Tl₂SrSe₂O₈ (R-3m, no. 166) | SevenNet-0 (machine-learned potential) (remark: without LO-TO splitting) | top zone-centre optical mode 831 cm⁻¹